DFT results

compound & space group & case & method & remark & result \\
\hline
tetragonal SRO & I4/mcm, #140 & aluminum substituting for ruthenium (Al_{Ru}), 25% Al doping & LDA & - & density of states within about 0.4 eV of the Fermi level 0.519 states/eV per atom; spin polarisation near the Fermi level -1.59 %; net spin moment of the cell 4.502 μB; largest spin moment on one atom 0.978 μB \\
Sc3SnN2 (scandium tin nitride) & P63/mmc, #194 & carbon substituting for nitrogen (C_{N}), 1 out of 12 & HSEsol & - & density of states within about 0.4 eV of the Fermi level 0.203 states/eV per atom \\
Pd2P (palladium phosphide) & P31m, #157 & copper substituting for palladium (Cu_{Pd}) (11-fold site), 1 out of 18 & WC & - & density of states within about 0.4 eV of the Fermi level 0.503 states/eV per atom \\
face-centered cubic gold & - & tungsten at a substitutional site (W_{Au}), 1 out of 27 & HISS & - & density of states within about 0.4 eV of the Fermi level 0.315 states/eV per atom \\
Ta3NiS6 (tantalum nickel sulfide) & P6322, #182 & tin substituting for nickel (Sn_{Ni}), 1 out of 4 & r²SCAN & - & density of states within about 0.4 eV of the Fermi level 0.341 states/eV per atom; spin polarisation near the Fermi level 6.23 %; net spin moment of the cell 4.836 μB; largest spin moment on one atom 1.181 μB \\
intermetallic Nb3WMo4 & P4/mmm, #123 & tantalum substituting for molybdenum (Ta_{Mo}) (8-fold site), 12.5% Ta doping & r²SCAN & - & density of states within about 0.4 eV of the Fermi level 0.599 states/eV per atom \\
ZrVN2 (zirconium vanadium nitride) & P3m1, #156 & niobium substituting for zirconium (Nb_{Zr}) (site 1 of 3), 16.7% Nb doping & LDA (VWN) & - & density of states within about 0.4 eV of the Fermi level 0.625 states/eV per atom \\
AgCu3Al2 & P3m1 & neutral Ag vacancy, 54-atom cell & GAM & - & density of states within about 0.4 eV of the Fermi level 0.287 states/eV per atom \\
IrO2 & P42/mnm & Ga substituting for Ir, 1 in 8 & PBEsol & - & density of states within about 0.4 eV of the Fermi level 0.450 states/eV per atom \\
intermetallic RuNi & P3m1, #156 & copper substituting for nickel (Cu_{Ni}) (site 3 of 4), 6.25% Cu doping & r2SCAN-L & - & density of states within about 0.4 eV of the Fermi level 1.317 states/eV per atom \\
intermetallic Y2ScGa2 & P4/mbm, #127 & neutral scandium vacancy defect (v_{Sc}), 30 atoms per supercell & r2SCAN-L & - & density of states within about 0.4 eV of the Fermi level 0.941 states/eV per atom \\
Zr4NbC5 (zirconium niobium carbide) & R-3m, #166 & - & r²SCAN & - & density of states within about 0.4 eV of the Fermi level 0.213 states/eV per atom \\
SrRh2B2N & I4/mmm, #139 & neutral boron vacancy defect (v_{B}), 30 atoms per supercell & r²SCAN & - & density of states within about 0.4 eV of the Fermi level 0.458 states/eV per atom \\
Cu3BiSe4 (copper bismuth selenide) & Pmn21, #31 & - & OFR2 & - & density of states within about 0.4 eV of the Fermi level 0.642 states/eV per atom \\
HfVCo4 & F-43m & neutral Hf vacancy, 24-atom cell & PBEsol & - & density of states within about 0.4 eV of the Fermi level 1.515 states/eV per atom; largest spin moment on one atom 0.000 μB \\
Fe7Pt3Ni2 & P2/m & Mo substituting for Fe (site 4 of 5), 1 in 14 & r²SCAN & doubtful & density of states within about 0.4 eV of the Fermi level 0.648 states/eV per atom; spin polarisation near the Fermi level -53.15 %; net spin moment of the cell 41.13 μB; largest spin moment on one atom 3.066 μB \\